We ran r2SCAN on CaAg2Ga3 in P6/mmm and found that its density is 6.721 g/cm^3, its average nearest-neighbor distance is 2.791 Å, its a-axis lattice constant is 5.480 Å, its lattice constant c is 4.417 Å and its average of the 6 shortest interatomic distances from the Ag site is 2.717 Å. We ran MS0 on SnSi2Ge3 in P3m1 (under biaxial strain of -1.5% in the (0001) plane) and found that its atomic volume is 23.0 Å³ per atom.